DFT results

Q: What does r2SCAN+rVV10 give for R-3m BaGeF6(01-12) on F-43m GaAs(110)?
A: The work of separation (WoS) is 0.335 J m⁻², the shortest interfacial contact distance is 2.20 Å and the interface dipole is -0.538 eV.

Task: estimate the r2SCAN+rVV10 result for cubic ZrRh3(100) covered by cubic BaMoO3(100).
Answer: work of separation (WoS) 3.44 J m⁻², shortest interfacial contact distance 2.05 Å and contact potential difference V_CPD -1.49 eV

Q: What does r2SCAN+rVV10 give for perovskite PrScO3(100) covered by L21 Co2FeGa(110) (remark: this method failed a lab check: work of separation)?
A: The work of separation (WoS) is 1.50 J m⁻².

Q: What does r2SCAN+rVV10 give for cubic InP(110) covered by cubic Rb2PbCl6(110)?
A: The work of separation (WoS) is 0.935 J m⁻², the shortest interfacial contact distance is 2.09 Å and the interface dipole is 0.586 eV.